trigonal Mn2Sb2Sr3Te2 (space group P-3m1) by r²SCAN -> net magnetization 0.00 μB per atom